## 2H-YCuO2
DFT-r2SCAN results
median optical transition energy: 6.786 eV

## MgSn2S2Se [I4/mmm], on the lattice of MgPb2S2Se
PBE0 results
median optical transition energy: 4.381 eV

## Ba2AuAlO4 [P4/mmm]
HSE06+BSE results
median optical transition energy: 7.427 eV

## Mg5CdO6 [P-6m2], on the lattice of Mg5ZnO6
DFT-PBEsol results
median optical transition energy: 9.486 eV

## rubidium sodium oxide (RbNaO) [F-43m]
HSE06+BSE results
median optical transition energy: 4.777 eV

## Ge6SiO8 [F-43m]
DFT-PBEsol results
median optical transition energy: 5.966 eV
isotropic Poisson ratio (VRH): 0.264
longitudinal sound velocity vl (polycrystalline): 4.160 km s⁻¹
polycrystalline shear wave velocity: 2.356 km s⁻¹
elastic Debye temperature θD: 310.6 K

## rubidium iodate (RbIO3) [Pmn21]
HLE17 results
median optical transition energy: 6.968 eV

## α-sodium metaaluminate
DFT-HSE06 results
median optical transition energy: 14.35 eV